Simulation summary

According to PBEsol, rhombohedral intermetallic PtRu (R$\bar{3}$m) has an electronic density of states near the Fermi level (within about 0.2 eV) of 1.377 states/eV per atom and a mean Fermi velocity ⟨v$_F$⟩ of 4.439 10⁵ m/s. At the vdW-DF level, rhombohedral Li$_3$MoO$_3$H$_3$ (R3) shows an atomic volume of 10.6 Å3/atom. According to r2SCAN+SOC, Ta4Pd3Au (Pm) (+1% biaxial strain in the (100) plane) has an electronic density of states near the Fermi level (within about 0.2 eV) of 0.609 states/eV per atom. At the PBEsol level, Cu3AsCl3 (Pm) (remark: without LO-TO splitting) shows a highest optical phonon frequency at Γ of 301 1/cm.